When a 5-layer stack of WSe2 in AbA BcB CaC AcA BaB stacking (stacking written from the bottom layer up, anion sites capitalized) is calculated with rev-vdW-DF2 (remark: not checked against measurements), the calculated band gap Eg is 1.04 eV.
When B-doped rocksalt AlN with 6.25% of the cation sites substituted (zero stress, one Al45B3N48 special quasirandom structure (SQS)) is calculated with r2SCAN meta-GGA (remark: the same calculation in HSE06 missed its lab check), the calculated band gap Eg (counting any defect levels) is 4.04 eV.
When 3.12 cat.% Y + 3.12 cat.% Sc co-doped tetragonal ZrO2 (P42/nmc) with compensating O vacancies on 1.56% of O sites (zero stress, one Zr30YScO63 special quasirandom structure (SQS)) is calculated with HSE06 on r2SCAN+rVV10 geometries (remark: not checked against measurements), the calculated band gap Eg (counting any defect levels) is 5.61 eV.
When polar orthorhombic (space group No. 29) ZrO2 with Ge on 3.12% of cation sites and uncompensated V_O on 3.12% of the O sublattice (zero stress, one Zr31GeO62 special quasirandom structure (SQS)) is calculated with HSE06 hybrid DFT (remark: not checked against measurements), the calculated band gap Eg (counting any defect levels) is 2.64 eV.
When NaCl-type GaN with Ge on 12.5% of cation sites, compensated by 4.17% cation-site vacancies (zero stress, one Ga40Ge6N48 special quasirandom structure (SQS)) is calculated with DFT (PBEsol) (remark: the same calculation in HSE06 missed its lab check), the calculated band gap Eg (counting any defect levels) is 0.80 eV.
When Ti-site-substituted BaTiO3 in the perovskite structure (6 Sn per 8 f.u.) (P4mm, one SQS, σij = 0) is calculated with DFT (PBEsol) (remark: not checked against measurements), the calculated band gap Eg is 1.89 eV.
We ran HSE06 on r2SCAN+rVV10 geometries on Ti-substituted ZrO2 (monoclinic, P21/c) with a Ti cation fraction of 6.25% (polar-phase (111) in-plane lattice, ε∥ = -2%, this phase in its lowest-energy epitaxial orientation, single quasirandom Zr30Ti2O64 supercell) (remark: not checked against measurements; the monoclinic phase is strongly distorted) and found that its calculated band gap Eg (counting any defect levels) is 5.05 eV.
When yttrium-doped wurtzite AlN, 8.33% of cation sites, column-ordered along the c direction (fully relaxed Al44Y4N48 supercell) is calculated with HSE06 on r2SCAN+rVV10 geometries (remark: this method missed its lab check), the calculated band gap Eg (counting any defect levels) is 5.23 eV.